DFT results

Formula & Symmetry & Case & Method & Remark & ΔE relative to the Fm$\bar{3}$m configuration [meV per atom] \\
\hline
Cs2LiLuI6 & P4/mmm & P4/mmm order with 67% unlike pairs & SevenNet-0 (machine-learned potential) & - & 30.25 \\
NbCo2Ag & P4/mmm & P4/mmm order with 67% unlike pairs & RPA@r2SCAN & - & 34.13 \\
barium magnesium molybdenum oxide Ba$_{2}$MgMoO$_{6}$ & P4/mmm & P4/mmm order with 67% unlike pairs & r²SCAN & - & 84.54 \\
ScAgIn2 & P4/mmm & P4/mmm order with 33% unlike pairs & r²SCAN & doubtful: the cells may differ in a second way, such as a distortion that only some of them made, so their differences needn't come from the stated change & -41.87 \\
barium iridium scandium oxide Ba$_{2}$IrScO$_{6}$ & P4/mmm & P4/mmm order with 67% unlike pairs & TM & doubtful: it includes the strain energy of another functional's geometry & 64.27 \\
MgNi2Ga & P42/mmc & - & r²SCAN & doubtful & 19.23 \\
barium scandium lead oxide Ba$_{6}$ScPbO$_{2}$ & P4/mmm & P4/mmm order with 33% unlike pairs & WC & doubtful: it includes the strain energy of another functional's geometry & 2.603 \\
barium titanium ruthenium oxide Ba$_{2}$TiRuO$_{6}$ & P4/mmm & P4/mmm order with 67% unlike pairs & r²SCAN & doubtful & 25.91 \\
Mg-Zr-Ni compound MgZrNi$_{2}$ & P4$_{2}$/mmc & - & GGA-PBEsol & doubtful & 57.31 \\
Pd-Au-Tl compound Pd$_{2}$AuTl & Pm$\bar{3}$m & - & r²SCAN & doubtful & 38.71 \\
cesium cadmium zinc fluoride Cs$_{2}$CdZnF$_{6}$ & P4/mmm & P4/mmm order with 67% unlike pairs & HSE06 & - & 7.131 \\
strontium mercury germanide Sr$_{2}$HgGe & P4/mmm & P4/mmm order with 33% unlike pairs & LDA (VWN) & doubtful: it includes the strain energy of another functional's geometry & 62.37 \\
Pb2HfNbO6 & P4/mmm & P4/mmm order with 33% unlike pairs & r2SCAN+SOC & doubtful: it includes the strain energy of another functional's geometry & -3.140 \\
Ba2CoOsO6 & P4/mmm & P4/mmm order with 67% unlike pairs & WC & doubtful: it includes the strain energy of another functional's geometry & 30.74 \\
Ta-Ti-W compound TaTiW$_{2}$ & P4$_{2}$/mmc & - & optB86b-vdW & doubtful: it includes the strain energy of another functional's geometry & 11.07 \\
Ca$_{6}$SnSiO$_{2}$ & P4/mmm & P4/mmm order with 67% unlike pairs & revPBE0 & doubtful: it includes the strain energy of another functional's geometry & -2.164 \\